| Crystal | Symmetry | Method | Remark | Result |
|---|---|---|---|---|
| LaCo13 | Fm-3c | r2SCAN | elastically unstable | C11 249 GPa; C12 147 GPa; C44 -5.4 GPa |
| RbBe$_4$(BO$_3$)$_3$ | Pnma | r2SCAN | - | C44 47.2 GPa; C55 66.3 GPa; C66 92.9 GPa |